DFT results

## underdense amorphous InGaZnO4 of density 5.24 g/cm³, Zn atom (bonded to 4 O; to 5 O without the defect; 2.47 Å from the defect) at an O vacancy (charge 0; the missing O was bonded to 2 In and 2 Zn; nearest metals In at 2.1 Å, In at 2.1 Å, Zn at 2.5 Å, Zn at 2.6 Å and Ga at 3.7 Å)
r2SCAN results
remark: not checked against measurements; a learned potential made the glass; includes a lasting rearrangement of the glass; with the core hole its sign may differ
initial-state chemical shift of the Zn 1s binding energy from its mean in the defect-free film: 0.28 eV
initial-state contribution to the Zn 1s binding energy shift, referenced to the same atom with no defect present: -0.15 eV